First-principles data

We ran PW91 on S7SeSn4 (No. 160) (+2.4% biaxial strain in the (0001) plane) (remark: doubtful) and found that its harmonic average of the effective mass of holes over crystal directions is 0.794 m₀. When Pb2S3Sn (No. 71) is calculated with PBEsol, the maximum distance from Pb to its first-shell neighbors is 2.964 Å.